Calculated properties

Within HSE06, Ca3Sn2O7 [Pnma] is found to have a calculated E_g^dir of 4.45 eV and a calculated band gap with SOC of 4.46 eV.
Within r2SCAN, PdAg2S [Cmcm] is found to have a formation energy per atom of -0.2 eV/atom.